monoclinic Sr₂PuCl₈ (space group C2/m, No. 12) by r²SCAN+U → net magnetization 0.36 μ_B/atom
Ti6VZn5 (space group Cmmm) by r2SCAN meta-GGA → net magnetization 0.00 μ_B/atom
tetragonal Y₂Sc₃ (space group I4/mmm, No. 139) by r2SCAN meta-GGA → net magnetization 0.00 μ_B/atom
U2PtCu3Si4 (space group P-4m2) by r2SCAN meta-GGA → net magnetization 0.00 μ_B/atom
triclinic NiRh₂F₁₂ (space group P-1, No. 2) by r²SCAN+U+rVV10 → net magnetization 0.00 μ_B/atom
InSnVF6 (space group P1) by r²SCAN+U+rVV10 → net magnetization 0.22 μ_B/atom
trigonal KCeMgBr₆ (space group P-31c, No. 163) by r²SCAN+U → net magnetization 0.11 μ_B/atom
monoclinic Cu₂RuO₅ (space group C2/m, No. 12) by r2SCAN meta-GGA → net magnetization 0.00 μ_B/atom
CrRu2Ir (space group Pnma) by r2SCAN meta-GGA → net magnetization 0.00 μ_B/atom
tetragonal LaAg₂O₄ (space group I4₁/a, No. 88) by r2SCAN meta-GGA → net magnetization 0.00 μ_B/atom
monoclinic TiMo₄Cr (space group C2/m, No. 12) by r2SCAN meta-GGA → net magnetization 0.00 μ_B/atom
monoclinic Y₂Ti₄Co₃N₃ (space group C2/c, No. 15) by r2SCAN meta-GGA → net magnetization 0.00 μ_B/atom
cubic CoPa₆Cl₁₅ (space group Im-3m, No. 229) by r²SCAN+U+rVV10 → net magnetization 0.09 μ_B/atom
Rb2KGdCl6 (space group Fm-3m) by r²SCAN+rVV10 → net magnetization 0.70 μ_B/atom
orthorhombic La₃SiSb (space group Cmmm, No. 65) by r²SCAN+rVV10 → net magnetization 0.00 μ_B/atom
monoclinic Ag₂IrF₆ (space group C2/m, No. 12) by r2SCAN meta-GGA → net magnetization 0.11 μ_B/atom
monoclinic Sr₃Zn₃Al (space group C2/m, No. 12) by r2SCAN meta-GGA → net magnetization 0.04 μ_B/atom
BaV2MoO8 (space group C2/m) by r²SCAN+U → net magnetization 0.00 μ_B/atom
tetragonal Zr₂TiAgO (space group P4/mmm, No. 123) by r2SCAN meta-GGA → net magnetization 0.00 μ_B/atom
monoclinic RbMgVBr₆ (space group C2, No. 5) by r²SCAN+U+rVV10 → net magnetization 0.22 μ_B/atom
K2CoBr2F2 (space group C2/m) by r²SCAN+U → net magnetization 0.43 μ_B/atom
tetragonal Hf₂TiGa (space group P4/mmm, No. 123) by r2SCAN meta-GGA → net magnetization 0.00 μ_B/atom
LiBiNpS4 (space group Imma) by r²SCAN+rVV10 → net magnetization 0.00 μ_B/atom
ZrMn5Al7 (space group Cm) by r2SCAN meta-GGA → net magnetization 0.00 μ_B/atom